First-principles data

Compound & Space group & Theory & Remark & Result \\
\hline
hexagonal Ba2CuAu & P63/mmc & DFT (PBEsol) & - & density of states within about 0.4 eV of the Fermi level 0.762 states/eV per atom; shear modulus (Hill average) 8.36 GPa; Young's modulus (Hill average) 21.95 GPa; elastic constant C11 47.82 GPa; elastic constant C12 21.55 GPa; elastic constant C13 9.23 GPa \\
Al2TaNbO8 & Immm & r2SCAN meta-GGA & doubtful: the cell and its end members may not have kept one structure & energy of mixing from AlNbO4 and AlTaO4 in the Cmmm structure 0.157 meV/atom \\